Calculated properties

the tetragonal polymorph of HfO2 (P42/nmc) with 6.25% of its cation sites taken by Al and 3.12% by Mo (relaxed lattice parameters and positions (zero stress), one Hf29Al2MoO64 SQS, no configurational averaging) was studied in r2SCAN+rVV10 (remark: the tetragonal cell is distorted, and is tetragonal only on average), where its ECN of O equals 3.0 and its average length of bonds to O equals 2.080 angstrom.

Within r2SCAN+rVV10, HfO2 in the antipolar Pbca structure, dual-substituted on the cation sublattice with 9.38% La and 9.38% V (relaxed lattice parameters and positions (zero stress), one Hf26La3V3O64 SQS, no configurational averaging) is found to have an ECN of O of 3.1 and an average length of bonds to O of 2.097 angstrom.

the non-polar Pbcn phase of HfO2 with 9.38% of the cations replaced by Sc and 9.38% by P (relaxed lattice parameters and positions (zero stress), one Hf26Sc3P3O64 SQS, no configurational averaging) was studied in r2SCAN+rVV10, where its ECN of O equals 2.6 and its average length of bonds to O equals 1.998 angstrom.

Within r2SCAN+rVV10, the non-polar Pbcn phase of HfO2 with 3.12% of the cations replaced by Al and 3.12% by V (relaxed lattice parameters and positions (zero stress), one Hf30AlVO64 SQS, no configurational averaging) is found to have an ECN of O of 2.8 and an average length of bonds to O of 2.059 angstrom.

Within r2SCAN+rVV10, Hf0.75Zr0.25O2 in the tetragonal P42/nmc structure with Gd replacing 6.25% of the cations, charge-balanced by vacancies on 1.56% of the O sites (relaxed lattice parameters and positions (zero stress), one Hf23Zr7Gd2O63 SQS, no configurational averaging) is found to have an ECN of O of 3.4 and an average length of bonds to O of 2.154 angstrom.

Within r2SCAN+rVV10, layered hexagonal Zn0.67Mg0.33O with Si donors on 4.17% of the cation sublattice and compensating metal-site vacancies on 4.17% of it, flat layers imposed (relaxed lattice parameters and positions (zero stress), one Zn28Mg16Si2O48 SQS, no configurational averaging) is found to have an ECN of O of 4.2 and an average length of bonds to O of 1.987 angstrom.

rocksalt-structured Zn0.67Mg0.33O with substitutional Al (8.33% of cation sites) and charge-compensating cation vacancies (4.17% of cation sites) (relaxed lattice parameters and positions (zero stress), one Zn26Mg16Al4O48 SQS, no configurational averaging) was studied in r2SCAN+rVV10, where its ECN of O equals 5.5 and its average length of bonds to O equals 2.085 angstrom.

polar orthorhombic (Pca21) HfO2 with Al on 9.38% of the cation sites and V on 9.38% of the cation sites (relaxed lattice parameters and positions (zero stress), one Hf26Al3V3O64 SQS, no configurational averaging) was studied in r2SCAN+rVV10, where its ECN of O equals 2.9 and its average length of bonds to O equals 2.044 angstrom.

Hf0.75Zr0.25O2 in the tetragonal P42/nmc structure with Ca replacing 6.25% of the cations, charge-balanced by vacancies on 3.12% of the O sites (relaxed lattice parameters and positions (zero stress), one Hf23Zr7Ca2O62 SQS, no configurational averaging) was studied in r2SCAN+rVV10 (remark: the tetragonal cell is distorted, and is tetragonal only on average), where its ECN of O equals 3.4 and its average length of bonds to O equals 2.145 angstrom.

Within r2SCAN+rVV10, (Sc, Mo) co-doped monoclinic HfO2 (P21/c) with 12.5% Sc and 6.25% Mo on the cation sites (relaxed lattice parameters and positions (zero stress), one Hf26Sc4Mo2O64 SQS, no configurational averaging) is found to have an ECN of O of 3.3 and an average length of bonds to O of 2.109 angstrom.

Within r2SCAN+rVV10, (Y, V) co-doped monoclinic HfO2 (P21/c) with 9.38% Y and 9.38% V on the cation sites (relaxed lattice parameters and positions (zero stress), one Hf26Y3V3O64 SQS, no configurational averaging) is found to have an ECN of O of 3.1 and an average length of bonds to O of 2.079 angstrom.

Within r2SCAN+rVV10, the tetragonal polymorph of ZrO2 (P42/nmc) with 6.25% of its cation sites taken by Mg and 12.5% by Ta (relaxed lattice parameters and positions (zero stress), one Zr26Ta4Mg2O64 SQS, no configurational averaging) is found to have an ECN of O of 3.2 and an average length of bonds to O of 2.120 angstrom.

the tetragonal polymorph of ZrO2 (P42/nmc) with 12.5% of its cation sites taken by La and 6.25% by Mo (relaxed lattice parameters and positions (zero stress), one Zr26La4Mo2O64 SQS, no configurational averaging) was studied in r2SCAN+rVV10 (remark: the tetragonal cell is distorted, and is tetragonal only on average), where its ECN of O equals 3.0 and its average length of bonds to O equals 2.128 angstrom.